According to BEEF-vdW, ZnLaMg₂P₃ (space group P6₃/mmc, No. 194) has a wavenumber of the lowest-lying optical phonon at the Brillouin zone centre (negative if imaginary) of -37.82 1/cm. According to hybrid DFT (HSE06), Zn₂AgNi₂Ca (space group P3̄m1, No. 164) (in the CaAu₂AgZn₂ lattice) has a wavenumber of the lowest-lying optical phonon at the Brillouin zone centre (negative if imaginary) of 55.43 1/cm. At the PBEsol+DMFT level, O1-NiO2 (space group P-3m1) shows a largest long-lived d-shell local moment in the paramagnetic state of 0.000 Bohr magnetons and a largest equal-time local magnetic moment of any d shell of 1.195 Bohr magnetons. According to DFT (r2SCAN), Al₅Ga₃As₈ (space group R3m, No. 160) has a wavenumber of the lowest-lying optical phonon at the Brillouin zone centre (negative if imaginary) of 34.82 1/cm, an isotropic average of the lattice thermal conductivity tensor at 300 K of 38.72 W/mK, a lattice thermal conductivity perpendicular to the c axis at 300 K of 44.17 W/mK, a κL along the c axis at 300 K of 27.80 W/mK and an orientation-averaged phonon thermal conductivity at 300 K for isotopically pure material of 39.25 W/mK. According to rSCAN, CaZnAg4 (space group F-43m) has a volume of 19.8 A^3/atom. According to OFR2, Ba₂SSe (space group P4/mmm, No. 123) has a theoretical minimum direct band gap of 2.143 eV. According to DFT (r2SCAN), Li3ClIBr (space group Cc) has an electron effective mass of 0.42 m0. According to evGW@r2SCAN, In₂CdSiN₄ (space group I4̄2m, No. 121) (at 15 GPa) has a theoretical minimum direct band gap of 2.633 eV. According to DFT-PBEsol, W₂MoTa (space group Fm3̄m, No. 225) (in the TaNbW₂ lattice) has a density of states within about 0.2 eV of the Fermi energy of 0.417 states/eV per atom. At the hybrid DFT (HSE06) level, AgTaGe₂ (space group P4/nmm, No. 129) (remark: without LO-TO splitting) shows a highest Γ-point phonon frequency of 230 1/cm. At the DFT (r2SCAN) level, Nb3Pd (space group Cmmm) shows a volume of 17.1 A^3/atom. At the SevenNet-0 (machine-learned potential) level, PdTi₂ScN (space group I4/mcm, No. 140) shows a volume of 14.8 A^3/atom. According to DFT-PBEsol, Mo₄Nb₃Ta (space group Pmmm, No. 47) (+1.6% [010] uniaxial strain, lateral dimensions fixed) has a wavenumber of the lowest-lying optical phonon at the Brillouin zone centre (negative if imaginary) of 94.39 1/cm. At the DFT (r2SCAN) level, Al₂AgRu₃Ti₂ (space group I4̄m2, No. 119) shows a ρ(300 K) of 27.0 micro-ohm cm. According to DFT-PBEsol, CuPdHfY (space group F4̄3m, No. 216) has a wavenumber of the lowest-lying optical phonon at the Brillouin zone centre (negative if imaginary) of 63.73 1/cm. At the DFT (r2SCAN) level, CoCu5 (space group P4/mmm) shows a volume of 11.4 A^3/atom.